Computed values

Crystal, Symmetry, System, Theory, Cell volume per atom [Å³ per atom]
titanium palladium nickel silicide (Ti2PdNiSi4), "Pm, No. 6", -, PET-OMat-S (machine-learned potential), 14.4
intermetallic Cr2NiAu, "P4/mmm, No. 123", "ε_[110] = -1.2%, uniaxial", DFT-PBEsol, 12.7